{"formula": "Ag2CrO2(PO4)", "sg": "C2/m", "case": "(201) surface, outermost layer Ag2O, subsurface 3 O, from the bulk band edges", "xc": "DFT-HSE06", "ionization potential (IP) [eV]": 7.21}